Simulation summary

Formula  Symmetry  Functional  Result
orthorhombic CuSn2As3  Cmc21  r²SCAN+rVV10  crystallographic density Dx 5.73 g cm⁻³; energy above the lowest-energy combination of other phases 87 meV per atom; crystal binding energy relative to isolated atoms 3.38 eV atom⁻¹; density of states at the Fermi energy 0.22 per eV per atom
orthorhombic CaCu2O4  Ccce  r2SCAN meta-GGA  crystallographic density Dx 4.35 g cm⁻³; energy above the lowest-energy combination of other phases 82 meV per atom; crystal binding energy relative to isolated atoms 4.45 eV atom⁻¹